Calculated properties

Calculations on CuAu-type InGaAs2 (biaxially strained by +0.8% in the (001) plane) with CHGNet 0.3.0 (machine-learned potential) yield a lowest optical-branch frequency at the BZ center (negative for an imaginary mode) of 51.56 cm-1.